DFT results

Crystal & Case & Method & Remark & Mean energy of formation per adsorbate from I2(g) at 5.7 per nm² [eV] & Mean energy of formation per adsorbate from I2(g) at 7.1 per nm² [eV] \\
\hline
θ-CuAl$_{2}$(101), Al/Cu-terminated, covered by an atomic I adlayer & periodic surface cell of 1.41 square nanometres & rev-vdW-DF2 & not checked against measurements; the surface itself rearranges & -1.63 & -1.44 \\